First-principles data

We ran HSE06+D3 on Bi$_{2}$SeSF$_{2}$ (P4/nmm) and found that its calculated bandgap energy is 1.76 eV.

When bismuth manganite (C2/c) is calculated with r2SCAN+U, the E$_{f}$ is -1.68 eV/atom.

We ran r2SCAN+U on K2Ti3F11 (Pmm2) and found that its cell volume per atom is 16.6 Å³ per atom.

When ZrNaRbF$_{6}$ (P4/nmm) is calculated with PBEsol, the cell volume per atom is 18.0 Å³ per atom.

When VCrO$_{3}$ (P2/c) is calculated with r2SCAN+U, the E$_{f}$ is -2.44 eV/atom.

When Ir$_{2}$TeI$_{4}$ (P$\bar{1}$) is calculated with r2SCAN+D3, the net magnetization is 0.00 μ_B/atom.

We ran r2SCAN+U on FeMn$_{2}$F$_{7}$ (C2/m) and found that its cell volume per atom is 14.2 Å³ per atom.

When LiVMoO6 (P2) is calculated with r2SCAN+U, the net magnetization is 0.00 μ_B/atom.

We ran PBE on ReHfC$_{2}$ (P6$_{3}$/mmc) and found that its E$_{f}$ is -0.16 eV/atom.

We ran r2SCAN+U on FeMn$_{2}$Br$_{3}$Cl$_{3}$ (Pmn2$_{1}$) and found that its net magnetization is 0.00 μ_B/atom.

We ran r2SCAN+U on Rb2VO3 (Cmcm) and found that its cell volume per atom is 17.0 Å³ per atom.

We ran r2SCAN on NaSiB$_{3}$ (R$\bar{3}$m) and found that its net magnetization is 0.00 μ_B/atom.